Calculated properties

formula  space group  system  method  remark  result
CoAg2Cu  P4/mmm  -  PBEsol  doubtful  mean carrier speed at the Fermi energy 3.016 10⁵ m/s; near-E_F spin polarization -69.55 %
YP  Pm-3m, no. 221  -  LDA  doubtful  mean carrier speed at the Fermi energy 3.661 10⁵ m/s
S  Pm-3m, no. 221  -  GW (G0W0 from PBEsol)  doubtful  mean carrier speed at the Fermi energy 15.47 10⁵ m/s
RuIrCuZn  F-43m, no. 216  -  r2SCAN  -  mean carrier speed at the Fermi energy 2.270 10⁵ m/s
AuSnBi  I4mm, no. 107  -  r2SCAN+rVV10  doubtful  mean carrier speed at the Fermi energy 8.977 10⁵ m/s
CaAl2Sb  P4/mmm  on the lattice of CaIn2Sb  rev-vdW-DF2  doubtful  mean carrier speed at the Fermi energy 6.757 10⁵ m/s
PuRh3  Pm-3m, no. 221  -  HSE12s  -  mean carrier speed at the Fermi energy 2.838 10⁵ m/s
Sr2CoGe  R3m, no. 160  +2% [0001] uniaxial strain, lateral dimensions fixed  r2SCAN+rVV10  doubtful  mean carrier speed at the Fermi energy 3.041 10⁵ m/s